Q: What does PBEsol give for YWN3 (R3c)?
A: The ε(0) is 75.

Q: What does PBEsol give for Mg3Zn2Se5 (I-4m2) (uniaxially strained by +3% along [110])?
A: The ε(0) is 9.

Task: estimate the PBEsol result for LiHfPtIn (F-43m).
Answer: ε(0) 24

Q: What does PBEsol give for Na3Sr3AsSb2 (P-62m) (at 1.5 GPa) (remark: doubtful)?
A: The ε(0) is 16.

Task: estimate the PBEsol result for Sr3Se2Te (P-3m1).
Answer: ε(0) 12

Task: estimate the r2SCAN result for LiMgH3 (R3c) (+2.25% shear strain between [11-20] and [1-100]).
Answer: ε(0) 10

Task: estimate the r2SCAN result for Li2TlGaS4 (I-4).
Answer: ε(0) 9

Q: What does PBEsol give for Mg2SiO4 (Fd-3m) (+1% biaxial strain in the (110) plane)?
A: The ε(0) is 8.
In the lab, unstrained Mg2SiO4 (Pnma) shows a static permittivity of 6.22.

Q: What does PBEsol give for tetragonal scheelite bismuth vanadium tetraoxide (uniaxially strained by -1% along [001])?
A: The ε(0) is 50.
As measured, unstrained BiVO4 (C2/c) has a static permittivity of 68 (ceramic, microwave frequency).

Task: estimate the r2SCAN result for MgCd2ZnSe4 (Pm) (at 0.5 GPa).
Answer: ε(0) 9

Q: What does PBEsol give for InAl5P6 (C222)?
A: The ε(0) is 11.

Q: What does PBEsol give for Sr4Br3Cl5 (Pm) (+5.4% shear strain between [100] and [010])?
A: The ε(0) is 6.